According to HSE, U₂MoWN₈ (I4/mmm) (remark: doubtful: the cell and its end members may not have kept one structure) has a mixing enthalpy with respect to P4/mmm UWN₄ and P4/mmm UMoN₄ of 0.485 meV per atom.